crystal; case; theory; remark; transition level above valence band of amorphous InGaZnO4 (+4/+2) [eV]
V_O with added N near the a-Al2O3/a-InGaZnO4 interface; in the amorphous Al2O3, 1.2 Å away from interface 1; TASK; "one site in one model; the glass itself may hold the carrier; the passivant doesn't stay bonded at the defect; includes a wider rearrangement of the stack; an unsure charge correction; its depth differs with its charge; the same calculation in HSE06 missed its lab check"; 0.31